Calculated properties

GaAlN2 (P3m1) / RPBE / formation energy per atom: -0.71 eV/atom
In2AlAs3 (Imm2) / PBEsol / formation energy per atom: -0.27 eV/atom
TaNbC2 (Pm) / PBEsol / formation energy per atom: -0.14 eV/atom
Pb2SnSe2Te (Immm) / MACE-MPA-0 (machine-learned potential) / formation energy per atom: -0.47 eV/atom
Mg3MnFe2 (Fd-3m) / PBE / formation energy per atom: 0.08 eV/atom
ZrNiAl (P-62m) / WC (remark: doubtful: it includes the strain energy of another functional's geometry) / formation energy per atom: -0.67 eV/atom
Ca2AlTaO6 (P4/mmm) / PBEsol / formation energy per atom: -3.18 eV/atom
TiHf2SiO8 (Pm) / SevenNet-0+D3(BJ) (machine-learned potential) / formation energy per atom: -3.19 eV/atom